Simulation summary

Hf₂Si in I4/mcm, tetragonal, (001) plane strained biaxially by -1.2% by r²SCAN => volume 18.2 Å³/atom
K₂YInO₄ in P2/m, monoclinic by HSE06 => calculated band gap 4.14 eV